Simulation summary

Task: estimate the r²SCAN result for cubic Ta3SiGe4 in P-43m, #215 (remark: without LO-TO splitting).
Answer: highest Γ-point phonon frequency 301 cm⁻¹

Q: What does PET-MAD-S 1.6 (machine-learned potential) give for rhombohedral sodium niobium sulfide (Na2Nb3S6) in R32, #155?
A: The V/N is 19.7 Å³ per atom.

Task: estimate the PBE result for trigonal LaLuO3 (lanthanum lutetium oxide) in P3m1, #156 (uniaxial strain ε = +0.8% along [0001]) (remark: without LO-TO splitting).
Answer: highest Γ-point phonon frequency 509 cm⁻¹

Task: estimate the PBEsol result for monoclinic Ag2TeO3 (silver(I) tellurite) in C2/m, #12 (-3% strain along [100], no Poisson relaxation).
Answer: m_e* 1.08 m0